{"formula": "Al-doped antipolar orthorhombic Pbca ZrO2 with 6.25% Al on the cation sites and 1.56% charge-compensating O vacancies on the O sites", "case": "unstressed, disorder represented by a single Zr30Al2O63 quasirandom cell", "xc": "LDA", "remark": "not checked against measurements", "shortest edge of the pseudocubic cell [Å]": 4.973, "middle edge of the pseudocubic cell [Å]": 5.024, "longest edge of the pseudocubic cell [Å]": 5.180}
{"formula": "wurtzite AlN alloyed with Sc at 25% of cation sites, where Sc-containing and Sc-free basal cation planes alternate", "case": "stress: 0, cell: Al36Sc12N48, polarization reversal path: lowest found without constraints, formula units switched: 48", "xc": "HSE06 on r2SCAN+rVV10 geometries", "remark": "not checked against measurements", "switching barrier [meV per formula unit]": 73.5}
{"formula": "gaseous SeO2Cl⁺", "case": "singlet, rearranged, cation of: chlorodioxoselenium", "xc": "ωB97X-D3(BJ)", "harmonic wavenumber (mode 1 of 6 in ascending order) [cm-1]": 122, "harmonic wavenumber (mode 2 of 6 in ascending order) [cm-1]": 162, "harmonic wavenumber (mode 3 of 6 in ascending order) [cm-1]": 317, "harmonic wavenumber (mode 4 of 6 in ascending order) [cm-1]": 683, "harmonic wavenumber (mode 5 of 6 in ascending order) [cm-1]": 859, "harmonic wavenumber (mode 6 of 6 in ascending order) [cm-1]": 1151}
{"formula": "free-standing (-111) slab of monoclinic (P21/c) HfO2 with 6 cation layers", "case": "2×1 cell, bare, doped with 2 Al for Hf and 1 O vacancy per 87 Å² cell, dopants in the outermost cation layer", "xc": "r2SCAN on r2SCAN+rVV10 geometries", "remark": "the same calculation in r2SCAN+rVV10 missed its lab check", "segregation energy from the film's middle (negative if favorable) [eV per Al]": -0.920}